Simulation summary

When BaMg2MnSe4 (space group Cmcm) is calculated with r²SCAN+rVV10, the gap slope with pressure is -42.1 meV/GPa, the computed gap slope with log volume is 2.19 eV, the computed least direct gap slope with log volume is 2.87 eV, the log moment slope with log volume is 0.11 and the hydrostatic bulk modulus is 52.0 GPa.
When Ag₂PdF₅ (space group C2/c, #15) is calculated with DFT (r2SCAN), the gap slope with pressure is -25.6 meV/GPa, the computed gap slope with log volume is 1.41 eV, the computed least direct gap slope with log volume is 1.77 eV, the log moment slope with log volume is 1.11 and the hydrostatic bulk modulus is 55.1 GPa.
When ThV₂O₇·2H₂O (space group P1̄, #2) is calculated with DFT (r2SCAN), the gap slope with pressure is 0.3 meV/GPa, the computed gap slope with log volume is -0.01 eV, the computed least direct gap slope with log volume is 0.21 eV and the hydrostatic bulk modulus is 49.8 GPa.
We ran r²SCAN+U on CuV₅O₁₂ (space group C2, #5) and found that its gap slope with pressure is 6.0 meV/GPa, its computed gap slope with log volume is -0.43 eV, its computed least direct gap slope with log volume is -0.10 eV, its log moment slope with log volume is -0.41 and its hydrostatic bulk modulus is 71.0 GPa.
We ran DFT (r2SCAN) on Na4GeO4 (space group P-1) and found that its gap slope with pressure is 63.0 meV/GPa, its computed gap slope with log volume is -3.77 eV, its computed least direct gap slope with log volume is -3.85 eV and its hydrostatic bulk modulus is 59.9 GPa.
We ran r²SCAN+U on NiPtTeO₆ (space group P4₂nm, #102) and found that its gap slope with pressure is 28.2 meV/GPa, its computed gap slope with log volume is -5.99 eV, its computed least direct gap slope with log volume is -5.99 eV, its log moment slope with log volume is 0.02 and its hydrostatic bulk modulus is 212 GPa.
We ran r²SCAN+rVV10 on Cd₃BeTe₄ (space group I4̄2m, #121) and found that its gap slope with pressure is 80.5 meV/GPa, its computed gap slope with log volume is -3.75 eV, its computed least direct gap slope with log volume is -3.75 eV and its hydrostatic bulk modulus is 46.6 GPa.
We ran r²SCAN+rVV10 on Ba₃Ta₂S₈ (space group R3̄m, #166) and found that its gap slope with pressure is -26.3 meV/GPa, its computed gap slope with log volume is 1.10 eV, its computed least direct gap slope with log volume is 1.46 eV and its hydrostatic bulk modulus is 41.9 GPa.
When CaCo2(P2O7)2 (space group P1) is calculated with r²SCAN+U, the gap slope with pressure is 32.0 meV/GPa, the computed gap slope with log volume is -2.56 eV, the computed least direct gap slope with log volume is -2.56 eV, the log moment slope with log volume is -0.02 and the hydrostatic bulk modulus is 80.0 GPa.
When Ca₂YMoO₆ (space group C2/m, #12) is calculated with r²SCAN+U, the gap slope with pressure is -8.2 meV/GPa, the computed gap slope with log volume is 1.22 eV, the computed least direct gap slope with log volume is 1.05 eV, the log moment slope with log volume is 0.36 and the hydrostatic bulk modulus is 149 GPa.
We ran DFT (r2SCAN) on Na₂In₂B₂P₄O₁₆(OH)₂ (space group P2₁/c, #14) and found that its gap slope with pressure is 52.0 meV/GPa, its computed gap slope with log volume is -3.47 eV, its computed least direct gap slope with log volume is -3.45 eV and its hydrostatic bulk modulus is 66.8 GPa.
We ran DFT (r2SCAN) on Na₂ZnAlF₇ weberite and found that its gap slope with pressure is 35.2 meV/GPa, its computed gap slope with log volume is -2.47 eV, its computed least direct gap slope with log volume is -2.47 eV and its hydrostatic bulk modulus is 70.2 GPa.